DFT results

| Formula | Space group | Case | Functional | Calculated smallest direct gap [eV] |
|---|---|---|---|---|
| MgTiRhIn | F-43m | on the lattice of MgTiRhAl | evGW0@r²SCAN | 1.628 |
| orthorhombic GeSi₅C₆ | Pmm2, No. 25 | - | PBEsol | 1.240 |